Calculated properties

At the DFT-r2SCAN level, Cs₂AlGaH₄ [Pm, #6] shows an energy of mixing from CsAlH2 and CsGaH2 in the Cmcm structure of -7.006 meV/atom.